First-principles data

Task: estimate the DFT (PBEsol) result for the Sc_Pa defect in Pa (I4/mmm) (1 in 32).
Answer: substitution energy E_sub 0.56 eV

Task: estimate the hybrid DFT (HSE06) result for Se substituting for Sb (next to 3 Al and 1 Ga) in Ga5Al3Sb8 (Cmm2) (1 in 16) (remark: doubtful: it includes the strain energy of another functional's geometry).
Answer: substitution energy E_sub 0.15 eV

Task: estimate the hybrid DFT (HSE06) result for Se substituting for Te in Au3NbTe4 (P-43m) (1 in 16) (remark: doubtful: it includes the strain energy of another functional's geometry).
Answer: substitution energy E_sub -0.18 eV

Q: What does PBEsol+D3(BJ) give for the Pb_In defect (site 2 of 4) in In4Ga2AsSb5 (P3m1) (1 in 12) (remark: doubtful: it includes the strain energy of another functional's geometry)?
A: The substitution energy E_sub is 0.91 eV.

Task: estimate the DFT (LDA) result for Cl substituting for O (site 4 of 5) in Na2H4NiSe2O10 (P-1) (1 in 20) (remark: doubtful: it includes the strain energy of another functional's geometry).
Answer: substitution energy E_sub 1.52 eV

Q: What does r²SCAN+rVV10 give for the Sn_Ga defect in CaGaAlS4 (C2/c) (1 in 6) (remark: doubtful: it includes the strain energy of another functional's geometry)?
A: The substitution energy E_sub is 1.67 eV.

Task: estimate the DFT (PBEsol) result for In substituting for Al (site 4 of 5) in Ga3Al5P2As6 (R3m) (1 in 15).
Answer: substitution energy E_sub 0.63 eV

Task: estimate the r²SCAN+SOC result for the Bi_Ge defect (5-fold site) in BaPtGe3 (I4mm) (1 in 15) (remark: doubtful: it includes the strain energy of another functional's geometry).
Answer: substitution energy E_sub 0.43 eV

Task: estimate the TM result for the Bi_Si defect (site 2 of 2) in CaZrIr4Si4 (P4/mmm) (1 in 16) (remark: doubtful: it includes the strain energy of another functional's geometry).
Answer: substitution energy E_sub 3.12 eV

Q: What does DFT (PBEsol) give for the Cu_Co defect in full-Heusler Co2FeAl (1 in 16)?
A: The substitution energy E_sub is 0.83 eV.

Task: estimate the DFT (r2SCAN) result for the Zn_Al defect in U3Fe2NiAl3 (P-62m) (1 in 9) (remark: doubtful: it includes the strain energy of another functional's geometry).
Answer: substitution energy E_sub 0.65 eV

Q: What does DFT (r2SCAN) give for the Zn_Fe defect (site 4 of 5) in Fe5Co3B4 (Cm) (1 in 15)?
A: The substitution energy E_sub is 1.01 eV.

Q: What does MACE-MPA-0 (machine-learned potential) give for the Sc_Hf defect in HfTaB4 (P6/mmm) (1 in 4)?
A: The substitution energy E_sub is -0.07 eV.

Task: estimate the DFT (r2SCAN) result for In substituting for Cu (site 2 of 2) in Cu3AsS4 (Pmn21) (1 in 12) (remark: doubtful: it includes the strain energy of another functional's geometry).
Answer: substitution energy E_sub 0.53 eV

Task: estimate the SevenNet-0 (machine-learned potential) result for Se substituting for Te (site 2 of 8) in MgCd7Te8 (R3m) (1 in 24).
Answer: substitution energy E_sub -0.24 eV

Task: estimate the MACE-MPA-0 (machine-learned potential) result for the P_As defect (5-fold site) in HfZrTiPdNi3As4 (P1) (1 in 12).
Answer: substitution energy E_sub -0.44 eV

Task: estimate the PET-MAD-S 1.6 (machine-learned potential) result for the Pb_Mo defect (8-fold site) in Mo5Ge3C (P63/mcm) (1 in 20).
Answer: substitution energy E_sub 3.99 eV

Q: What does r²SCAN+D4 give for O substituting for N (site 3 of 5) in Ga5AlN5As (Cm) (1 in 15)?
A: The substitution energy E_sub is -0.87 eV.

Task: estimate the DFT (PBEsol) result for the Al_Sn defect in Zr5Pb3Sn (P63/mcm) (1 in 4).
Answer: substitution energy E_sub 0.14 eV

Task: estimate the DFT (r2SCAN) result for the Zr_Al defect in monoclinic AlNbO4 (C2/m) (1 in 6).
Answer: substitution energy E_sub 0.43 eV

Q: What does hybrid DFT (HSE06) give for the Sb_P defect in CaFeIrP2 (I-4m2) (1 in 10) (remark: doubtful: it relaxed to a cell whose proportions differ from the given one's by over 8%)?
A: The substitution energy E_sub is 1.87 eV.

Q: What does DFT (PBEsol) give for N substituting for B in SrPt2B (P3212) (1 in 9)?
A: The substitution energy E_sub is 1.35 eV.

Q: What does MACE-MPA-0 (machine-learned potential) give for the Pb_Sn defect in Fe2CoSn (F-43m) (1 in 8)?
A: The substitution energy E_sub is 1.41 eV.

Q: What does PET-OMAD-S (machine-learned potential) give for the Nb_Sc defect in Sc2C (P-3m1) (1 in 18)?
A: The substitution energy E_sub is -0.03 eV.

Task: estimate the r²SCAN+D3(BJ) result for the Cd_Ga defect (site 1 of 8) in ordered GaTe0.125Se0.5S0.375 (P3m1) (1 in 24).
Answer: substitution energy E_sub 0.78 eV

Q: What does hybrid DFT (HSE06) give for the Nb_Cu defect in chalcopyrite CuAlTe2 (1 in 8) (remark: doubtful: it includes the strain energy of another functional's geometry)?
A: The substitution energy E_sub is 3.00 eV.

Q: What does PBEsol+D3(BJ) give for the Se_Sb defect (site 1 of 4) in ordered In0.75Al0.25As0.5Sb0.5 (Cm) (1 in 8) (remark: doubtful: it includes the strain energy of another functional's geometry)?
A: The substitution energy E_sub is -0.45 eV.

Task: estimate the DFT (PBEsol) result for Ge substituting for Al in CuAl2O4 (I41/amd) (1 in 8).
Answer: substitution energy E_sub 2.65 eV

Q: What does vdW-DF3-opt1 give for the Au_Cu defect in La2Cu2O5 (Pbam) (1 in 8) (remark: doubtful: it includes the strain energy of another functional's geometry)?
A: The substitution energy E_sub is 2.13 eV.

Task: estimate the DFT (r2SCAN) result for the Bi_Sb defect in SrBeSbH (P3m1) (1 in 9).
Answer: substitution energy E_sub 0.58 eV

Q: What does PET-OMat-S (machine-learned potential) give for Lu substituting for Sr in Sr2AuBiO6 (C2/m) (1 in 10)?
A: The substitution energy E_sub is -2.10 eV.

Q: What does DFT (PBEsol) give for the Fe_Ir defect in Mo6IrPt (Pm-3) (1 in 4)?
A: The substitution energy E_sub is 0.51 eV.